At the r²SCAN level, an In atom (neighbours O at 2.06, 2.08, 2.18 and 2.25 Å; nearest metal In at 3.05 Å; 1.88 Å from the defect) at an O vacancy (charge +1; the missing O was bonded to 2 In and 1 Ga; nearest metals In at 1.9 Å, In at 2.2 Å, Ga at 2.9 Å, Ga at 3.2 Å and Zn at 3.2 Å) in a-InGaZnO4 at a low density of 5.53 g/cm³ (remark: not checked against measurements; a learned potential made the glass; this method's Ga and In couplings were 30 to 70% too small in two measured radicals; the isotropic part lacks core polarization; this form is never the stable one in HSE06) shows a ¹¹⁵In isotropic hyperfine coupling constant of 1601 MHz, a ¹¹⁵In hyperfine interaction along the principal axis of weakest coupling of 1530 MHz, an A_mid(¹¹⁵In) (hyperfine principal value of intermediate magnitude) of 1535 MHz and a largest-magnitude principal value of the ¹¹⁵In hyperfine tensor of 1739 MHz.

At the r²SCAN level, substitutional P on Mo sites at the (103)[010] symmetric tilt grain boundary of C11b-MoSi2 (one solute atom per 0.99 nm²) (remark: not checked against measurements) shows a free-surface minus interface segregation energy per solute atom (Rice-Wang, negative = embrittling), with the most stable site on either fracture surface of -3.44 eV, a ΔW_sep (solute at its lowest-energy fracture-surface site) of -0.56 J/m² and a ΔE_seg,surf vs substitutional site in bulk MoSi2, most stable site on either fracture surface, negative if bound of -4.94 eV.

At the harmonic transition-state theory on RPBE//rev-vdW-DF2 level, the reaction SiCl3N(CH3)2* → SiCl2N(CH3)2* + Cl* on Si-terminated IrSi(011) (axes b < a < c) (remark: the reactant is unbound in this method, so this means little) shows a log10(kf/s⁻¹) at 200 °C of 7.0, a log10(kf/s⁻¹) at 300 °C of 7.9 and a log10(kf/s⁻¹) at 400 °C of 8.6.

At the PBEsol ΔSCF on r²SCAN+rVV10 geometries level, a surface Ir atom (bonded to 9 Ir, and to O of the adsorbate; 0.1 Å above the adsorbate-free surface's top heavy atom; one of 3 alike) beside adsorbed atomic O on clean (111) surface of iridium (coverage 0.98 per nm²) shows an Ir 4f7/2 core-level binding energy (CLBE, Fermi-level reference, aligned to one measured peak) of 60.61 eV and an Ir 4f7/2 binding energy shift relative to the substrate peak of -0.20 eV.

According to r²SCAN, vanadium at the Sn position in cassiterite (tin(IV) oxide) (charge +1, atom: O with 1 V at 1.88 Å and 2 Sn at 2.14 to 2.15 Å, 1.9 Å from the defect) has a ground-state Bader charge of O of -1.15 e and a change in O Bader charge relative to the perfect crystal of 0.14 e.

At the r²SCAN on HSE06 geometries level, Sb at the Al position (Sb_Al) in α-aluminium oxide (R-3c) (charge -3, spin 1/2, about C1 symmetry, nucleus: O with 3 Al at 1.80 to 1.86 Å and 1 Sb at 2.12 Å, 2.12 Å from the atom with the most spin) (remark: this charge is never the stable one; in a test radical the isotropic part was over 25% off the all-electron value) shows an isotropic ¹⁷O HFCC of -69.0 MHz and an axial component of the ¹⁷O hyperfine tensor, (A∥ − A_iso)/2 of -11.2 MHz.

At the RPBE//r²SCAN+rVV10 level, the reaction Ga(CH3COO)* + 2 F* → Ga vacancy + GaF2(CH3COO)(g) at a top Ga atom (originally bonded to 3 F and 2 O) on surface-fluorinated β-Ga2O3(010), 11.6 F nm⁻² (1.37 nm² cell) (remark: not checked against measurements; the surface is metastable, as it has a lower form) shows an energy required for desorption of the etch product of 2.39 eV.

According to optB88-vdW on rev-vdW-DF2 geometries, an ordered monolayer of the sulfonic acid C12H26O3S (R-SO3H → RSO3* + H*, R = dodecyl, H* on a surface anion) on clean anatase TiO2(101) surface (3.45 molecules per nm², 2 per cell) (remark: this kind of calculation missed its lab check; such changes were mostly too negative) has a work function change upon coating (vacuum level shift, no band bending) of -0.55 eV.

According to r²SCAN with half a core hole, an O atom (neighbours Ga at 1.97 Å (which has 4 O), In at 2.19 Å (5 O), In at 2.24 Å (6 O), In at 2.34 Å (6 O)) in a-InGaZnO (In:Ga:Zn = 2:1:1) (defect-free, quenched sample 2, 1 eV broadening, energy scale calibrated to ZnO's measured peak) (remark: such values missed their lab check; a learned potential made the glass) has an O K-edge XANES onset energy at σ = 0.25 Mb of 531.47 eV, an E_centroid (O K-edge XAS, 528–548 eV) of 538.43 eV, a location of the 1st of 3 maxima in the O K-edge absorption cross-section of 533.7 eV, an E_peak (O K-edge XAS, 2nd of 3 peaks) of 537.9 eV and an O K-edge absorption peak energy (3rd of 3 peaks) of 544.5 eV.

According to HSE06 on r²SCAN geometries, a Ga atom (bonded to 4 O; 3.45 Å from the defect) at an O vacancy holding one H (charge -1; as H on metal; the missing O was bonded to 2 In and 1 Zn; nearest metals In at 1.7 Å, In at 2.1 Å, Zn at 2.1 Å, In at 3.4 Å and In at 3.5 Å) in a-InGaZnO (In:Ga:Zn = 4:2:3) (remark: such values missed their lab check; a learned potential made the glass; metals trap two of the electrons, and in HSE06 such forms are almost never as stable as charge +1) has a nuclear quadrupole coupling constant C_Q of ⁷¹Ga of -10.2 MHz.

According to transition-state theory on HSE06-D3(BJ)//r²SCAN+rVV10 with a ωB97M-V cluster correction, the etch step (*Ge)2(*GeH)Si(OH) + H2O(g) → (*Ge)(*GeH)Si(OH)2 + *GeH (H2O breaking the Si-Ge back bond) on (2×1) Si0.5Ge0.5(100) with one hydrogen atom chemisorbed on each atom of the surface dimers (at the Si that starts bonded to O at 1.66, Ge at 2.39, Ge at 2.39 and Ge at 2.46 Å, whose 2.39 Å bond breaks, 1.22 nm² cell) (remark: r2SCAN+rVV10 missed its lab check on barriers; one random arrangement of the alloy) has a log10(r/s⁻¹) for barrier crossing per vacant site from the gas at 1 Torr and 25 °C of -15.0, a log10(r/s⁻¹) for barrier crossing per vacant site from the gas at 1 Torr and 250 °C of -7.6, a log10(r/s⁻¹) for barrier crossing per vacant site from the gas at 1 Torr and 600 °C of -3.6, a log10 of the rate constant in s⁻¹ for reaction from the adsorbed state at 25 °C of -12.3, a log10 of the rate constant in s⁻¹ for reaction from the adsorbed state at 250 °C of -2.0 and a log10 of the rate constant in s⁻¹ for reaction from the adsorbed state at 600 °C of 3.4.

At the transition-state theory on rev-vdW-DF2//r²SCAN+rVV10 level, the reaction O-H* + Hf(MeCp)2Me2 → O-Hf(MeCp)Me2* + MeCpH (Hf(MeCp)2Me2 = dimethylbis(methylcyclopentadienyl)hafnium) at a full inhibitor layer of butanethiol (bound by BuSH + OH* → C4H9S* + H2O; 3.3 per nm²), less one molecule per cell, on amorphous HfO2 with 6.7 OH per nm² (1.19 nm² cell, gas at 10 Pa) (remark: not checked against measurements; an unconfirmed saddle; one patch of a glass that a learned potential made; with estimated vibrations) shows a log10(k/s⁻¹) from the adsorbed state at 250 °C of -1.0.